Simulation summary

HSE06 on r²SCAN geometries run on a-InGaZnO4 obtained at a quenching rate of 3 K ps⁻¹, H atom (of a hydroxyl; nearest O at 0.973 and 2.37 Å; its O has Zn at 2.05 Å (which has 5 O), Zn at 2.08 Å (5 O), In at 2.34 Å (5 O)) at interstitial H (charge +1; as a hydroxyl; nearest metals Zn at 2.5 Å, Zn at 2.6 Å, In at 2.7 Å, Zn at 2.9 Å and Zn at 3.0 Å) (remark: such values missed their lab check, which had only other elements; a learned potential made the glass) finished: quadrupole coupling C_Q of ²H = 0.283 MHz, field-gradient asymmetry η = 0.04
ωB97X-D3(BJ) run on gas-phase silylation CoCp2 + SiH4 → Co(SiH3)Cp + CpH finished: reaction entropy at 298 K and 1 bar = 67.4 J/(mol K), zero-point contribution to the reaction enthalpy = 6.1 kJ/mol
HSE06//r²SCAN+rVV10 run on restructured a-Si3N4 with NH2 and NH groups after substituting F for 1.7 NH2 groups per nm², reaction NH2(surface) + HF(g) → F(surface) + NH3(g), cell area 1.16 nm² (remark: not checked against measurements; its edge-sharing tetrahedra may be unusually reactive; one patch of a glass that a learned potential made) finished: mean reaction energy (from zero up to this coverage) = -1.06 eV, mean reaction energy (from 0.9 per nm² up to this coverage) = -0.99 eV
r2SCAN run on In-substituted wurtzite Ga0.75Sc0.25N (8.33% cation-site substitution), fully relaxed, single Ga32Sc12In4N48 SQS (remark: not checked against measurements) finished: electromechanical coupling kt² = 6.7 %
HSE06 run on sinoite (disilicon dinitride oxide), H interstitial paired with a substitutional Al impurity at the Si site, charge +1, spin 1/2, about C1 symmetry, nucleus: N with 2 Si at 1.77 Å and 1 Al at 1.88 Å, with the most spin finished: net p spin on the atom (in its PAW sphere) = 0.486 electrons
rev-vdW-DF2//r²SCAN+rVV10 run on amorphous SiO2 surface bearing 4.1 OH groups per nm², reaction O-H* + Hf(NMe2)4 → O-Hf(NMe2)3* + HNMe2 (Hf(NMe2)4 = tetrakis(dimethylamido)hafnium) at a full inhibitor layer of acetic acid (bound by AcOH + OH* → C2H3O2* + H2O; 3.4 per nm²), less one molecule per cell,, supercell area of 1.45 nm² (remark: not checked against measurements; one patch of a glass that a learned potential made; the slab has a lower form) finished: reaction energy (from the separated reactants to the adsorbed products) = -2.10 eV, reaction energy (from the separated reactants to the separated products) = -1.24 eV
PBEsol ΔSCF on r²SCAN+rVV10 geometries run on adsorbate-free Cu (111) facet, surface Cu atom (bonded to 9 Cu, and to O of the adsorbate; 0.1 Å above the adsorbate-free surface's top heavy atom; one of 2 alike) beside intact adsorbed HCHO, surface coverage 1.14 nm⁻² finished: core-level Cu 2p3/2 binding energy (from the Fermi level, calibrated to one measured line) = 932.44 eV, core-level Cu 2p3/2 binding-energy shift (relative to the substrate's own line) = -0.37 eV
ωB97M-V//PBE0-D3(BJ) run on gas-phase reaction SnEt4 + H2O → SnEt3(OH) + C2H6 (remark: not checked against measurements) finished: reaction enthalpy at 298 K = -53.8 kJ/mol, Gibbs energy of reaction at 298 K and 1 bar = -61 kJ/mol, Gibbs energy of reaction at 500 K and 1 bar = -67 kJ/mol, Gibbs energy of reaction at 700 K and 1 bar = -72 kJ/mol